compound	system	method	remark	E_B(Hf 4f7/2) (adsorbate-free surface E_vac = 0, calibrated to one experimental line) [eV]
bare monoclinic-phase HfO2 (001) substrate	surface Hf atom (bonded to 6 O, and to O of the adsorbate; 1.1 Å below the adsorbate-free surface's top heavy atom) beside intact adsorbed Si(OEt)4, coverage 0.95 per nm²	r2SCAN ΔSCF on r2SCAN+rVV10 geometries	its lab check passed, but had no case like this; the surface is metastable, as it has a lower form; partly dissociated, with a bond stretched by over 18%; its calibration, in a metal, may not carry over; at best metastable, as a reacted form is lower; less sure for a transition metal in a compound	22.45